DFT results

Q: What does B1WC give for O(i)^{0} in Ga5N2As3 (space group C2) (30-atom simulation cell)?
A: The computed widest band gap in the vicinity of the Fermi level is 1.367 eV and the computed occupied-unoccupied gap is 1.367 eV.

Task: estimate the DFT-HSE06 result for MgRb2CsBr5 (space group Immm).
Answer: computed widest band gap in the vicinity of the Fermi level 4.979 eV and computed occupied-unoccupied gap 4.979 eV

Q: What does DFT-r2SCAN give for Ge(Bi) in AlBiF6 (space group R-3) (site fraction 1/4)?
A: The computed widest band gap in the vicinity of the Fermi level is 2.783 eV and the computed occupied-unoccupied gap is 0.916 eV.

Q: What does DFT-r2SCAN give for NbTaAl2O8 (space group Cm)?
A: The computed widest band gap in the vicinity of the Fermi level is 4.119 eV and the computed occupied-unoccupied gap is 4.119 eV.

Q: What does DFT-HSE06 give for Au(Mg) in Zn2CdMg2O5 (space group I-4m2) (site fraction 1/10)?
A: The computed widest band gap in the vicinity of the Fermi level is 1.017 eV, the computed occupied-unoccupied gap is 1.016 eV, the total spin moment m_s of the cell is 1 Bohr magnetons and the largest local spin magnetic moment μ_spin is 0.273 Bohr magnetons.

Task: estimate the GAM result for Te(Mg) in wurtzite-stannite Cu2MgSiS4 (site fraction 1/4).
Answer: computed widest band gap in the vicinity of the Fermi level 1.459 eV and computed occupied-unoccupied gap 1.459 eV
Experimentally, undoped Cu2MgSiS4 (orthorhombic, Pmn21) has a band gap of 3.2 eV.

Q: What does DFT-HSE06 give for MnLa4OS6 (space group P63mc) (remark: not the ground state)?
A: The computed widest band gap in the vicinity of the Fermi level is 3.115 eV, the computed occupied-unoccupied gap is 3.115 eV and the largest local spin magnetic moment μ_spin is 4.488 Bohr magnetons.

Task: estimate the DFT-HSE06 result for ZnHgCd2S4 (space group Pmm2).
Answer: computed widest band gap in the vicinity of the Fermi level 1.729 eV and computed occupied-unoccupied gap 1.729 eV

Task: estimate the DFT-HSE06 result for Cd5PbS6 (space group Pm).
Answer: computed widest band gap in the vicinity of the Fermi level 2.143 eV and computed occupied-unoccupied gap 2.143 eV

Q: What does HSE12s give for a neutral Se vacancy in a sheet of Hf5S8Se2 (30-atom cell)?
A: The computed widest band gap in the vicinity of the Fermi level is 1.650 eV, the computed occupied-unoccupied gap is 0.000 eV and the largest local spin magnetic moment μ_spin is 0.197 Bohr magnetons.

Task: estimate the r2SCAN+rVV10 result for Xe(i)^{0} in CdMgSeTe (space group Cc) (32-atom simulation cell).
Answer: computed widest band gap in the vicinity of the Fermi level 1.429 eV and computed occupied-unoccupied gap 1.429 eV

Task: estimate the DFT-HSE06 result for Li(Si)^{0} in LiNaSiH6 (space group P312) (72-atom simulation cell).
Answer: computed widest band gap in the vicinity of the Fermi level 1.834 eV and computed occupied-unoccupied gap 0.000 eV